First-principles data

[PBEsol ΔSCF on HSE06 geometries] SiO2 on the {0001} faces of 4H-SiC (structural model 4), C atom (bonded to 1 O at 1.40 Å and 3 C at 1.63 to 1.67 Å; bonded to the added O; 0.9 Å into the 4H-SiC from the interface at the Si face (0001) of 4H-SiC) at a C dangling bond (backed by three C, a C on a Si site of the top layer) with added OH (charge 0; 0.2 Å into the amorphous SiO2 from the interface at the Si face (0001) of 4H-SiC) in a stack (remark: atoms' shifts narrowly missed their lab check; one small model of the interface): shift in the carbon 1s core-electron binding energy from its mean inside the pristine 4H-SiC = 4.03 eV, initial-state C 1s CLS vs. the mean line of the defect-free 4H-SiC interior = 3.64 eV, C 1s final-state shift with respect to the mean line in the interior of pristine 4H-SiC = 0.39 eV
[PBEsol ΔSCF on r2SCAN+rVV10 geometries] hydroxylated α-Al2O3(0001) slab carrying 15.3 bridging OH groups per square nanometer of surface, surface O atom (bonded to H and 2 Al, and to Hf of the adsorbate; donating 2 H bonds to O; level with the adsorbate-free surface's top heavy atom; one of 3 alike) beside intact adsorbed Hf(OMe)4, θ = 0.73 nm⁻² (remark: its lab check passed, but had no case like this): binding energy E_b of the oxygen 1s level with respect to the vacuum level of the surface without adsorbates (calibrated to one measured line) = 535.75 eV, XPS chemical shift of O 1s from the substrate component = 1.41 eV
[B2GP-PLYP-D3(BJ)//ωB97X-D3(BJ)] the gas-phase dissociative ionization e⁻ + BH(CO) → BH + CO⁺ + 2 e⁻ (remark: not checked against measurements): thermochemical onset at 0 K = 16.03 eV
[ωB97X-D3(BJ)] gaseous TiCl(NMe2)2⁺, singlet, cation of: chlorobis(dimethylamido)titanium: r(Ti-Cl) = 2.182 Å, shortest center-to-ligand Ti-N distance = 1.804 Å, longest center-to-ligand Ti–N distance = 1.816 Å, smallest ∠(Cl–Ti–N) = 116 deg, largest Cl–Ti–N bond angle = 119 deg, N–Ti–N angle = 115 deg
[LAK on r2SCAN geometries] SiGe (F-43m) with 6.25% of the Ge atoms replaced by Tl (1.5×10²¹ cm⁻³), neutral dopants arranged periodically in an ordered alloy, fixed undoped r2SCAN cell, without spin-orbit interaction (remark: not checked against measurements): valence band maximum minus Fermi energy for the pristine crystal with an equal number of holes in the rigid-band picture = 0.442 eV, Fermi-level density of states N(E_F) for the same number of holes in rigid host bands = 5.6e+21 per eV per cm³
[r2SCAN+rVV10] wurtzite-type CoO(0001) surface with a bridging OH coverage of 5.7 nm⁻² (model of the native oxide of Co), reaction O-H* + Hf(OiPr)4 → O-Hf(OiPr)3* + iPrOH (Hf(OiPr)4 = tetraisopropoxohafnium), slab cell with a surface area of 1.40 nm²: bond distance of the new Hf-O bond in the final state = 1.95 Å
[LC-ωPBE-D3(BJ)/SMD//B3LYP-D4] reaction of the HF2⁻ anion with SiHF2–GeH3 (model compound for SiGe) that cleaves the Si–Ge linkage in water, extra explicit waters: 3, etchant: 1 M, mechanism: associative (remark: this method missed its lab check): Gibbs free energy of association of the separated reactants into the reactant complex at 25 °C = 29.8 kJ/mol, relative Gibbs energy of intermediate 1 (adduct, 25 °C, separated reactants = 0) = 0.0 kJ/mol, free energy of the second transition state (Si–F bond formation and hydrogen transfer) with respect to the isolated reactants at 25 °C = 30.7 kJ/mol, Gibbs free energy of the second intermediate (adduct) relative to the separated reactants at 25 °C = 27.3 kJ/mol, ΔG(TS3, Si–Ge cleavage) vs. separated reactants at 25 °C = 60.4 kJ/mol, relative Gibbs energy of IM3 at 25 °C (bond broken, new group bound to the center, separated reactants = 0) = 15.8 kJ/mol
[PBEsol + Landauer transport] Si substituting for Al at the Σ3 (111)[1-10] symmetric tilt grain boundary in CsCl-type NiAl, 1.76 solute atoms per nm² (remark: the same calculation in r2SCAN missed its lab check on pure metals' clean boundaries; may not be converged): segregation-induced change in GB specific resistance = 0.030 fΩ m², specific resistance = 0.710 fΩ m², ⟨R⟩, average electron reflection probability = 43.5 %, Landauer conductance divided by cross-sectional area = 0.6127 ×10¹⁵ S/m²
[r²SCAN] oxygen vacancy close to the Si(001)–SiO2 interface in structural model 2, 1.4 Å into the amorphous SiO2 from interface 1, total charge 0, reaction: Si-Si + H2O → Si-OH + H-Si (remark: one path at one site in one model; not checked against measurements): energy of the transition state with respect to the neutral site plus free H2O = 1.18 eV, FS energy referenced to the separated reactants, neutral site and gas-phase H2O = -1.11 eV
[HSE06 on r2SCAN geometries] amorphous oxide with a metal composition of In:Ga:Zn = 1:3:6, Ga atom (bonded to 4 O; 2.40 Å from the defect) at interstitial H (charge +1; as a hydroxyl; nearest metals Ga at 2.4 Å, Zn at 2.4 Å, Zn at 2.6 Å, Ga at 3.2 Å and Zn at 3.4 Å) (remark: such values missed their lab check; a learned potential made the glass; the sign means little, as η is near 1): C_Q (e²qQ/h) of ⁷¹Ga = 30.8 MHz
[r2SCAN+rVV10] trigonal tellurium, Cl_i: d_min(Cl–Te), q = +1 = 2.57 Å, d_min(Cl–Te), q = -1 = 2.88 Å
[B3LYP-D4/C-PCM] the second transition state in the aqueous cleavage of the In-N bond of In(OH)2(H2O)-NH2 (a cluster model of InN) by H3PO4, 3 further explicit waters, etchant at 1 mol/L, a path on which the metal first binds the new group; at this point: In-N breaks: In(central)–N(leaving) bond length = 3.003 Å, imag. freq. (abs. value) = 162 cm-1